Calculated properties

Q: What does LDA give for CaCo4Si4Zr [C2/m] (remark: doubtful: the average over energy may be far from the value at the Fermi level itself, and can even change the other way)?
A: The density of states within about 0.2 eV of the Fermi level is 0.556 states/eV per atom.